With DFT (PBE), we obtain for AuCuSn2 (space group Pnnm) (+1.5% biaxial strain in the (100) plane) a lattice parameter a of 5.281 Å, a unit-cell edge length b of 7.522 Å, a cell parameter along the c axis of 4.455 Å, a volumetric mass density of 9.344 g/cc, an average distance from each atom to its closest neighbor of 2.724 Å and a smallest first-neighbour distance of gold of 2.640 Å.

Calculations on HfNb2Mo3N6 (space group P3m1) with PET-OMAD-S (machine-learned potential) yield a cell volume per atom of 10 Å³/atom.

Calculations on ordered BaS0.5Te0.5 (space group R-3m) (+1.5% biaxial strain in the (0001) plane) with PBEsol+D3 yield a calculated bandgap energy of 1.4 eV.

With rigid-ion Morse (force field), we obtain for ordered Sn0.5Ge0.5O2 (space group Cmmm) (-1.5% biaxial strain in the (010) plane) a wavenumber of the lowest-lying optical phonon at the Brillouin zone centre (negative if imaginary) of 176.1 1/cm.

Calculations on MgY2O4 (space group I4/mmm) (at 8 GPa) with DFT (r2SCAN) yield a volumetric strain of -4.322 %.

With DFT (PBEsol), we obtain for TiSi3C4 (space group P3m1) a formation enthalpy of -0.2 eV per atom.

Calculations on ordered In0.5Ga0.5N (space group P3m1) (+1.5% biaxial strain in the (10-10) plane) with PET-MAD-S 1.6 (machine-learned potential) (remark: without LO-TO splitting) yield a top zone-centre optical mode of 639 1/cm.

With DFT (PBEsol), we obtain for ordered Hf0.75Ti0.25O2 (space group P2/m) a formation enthalpy of -3.5 eV per atom.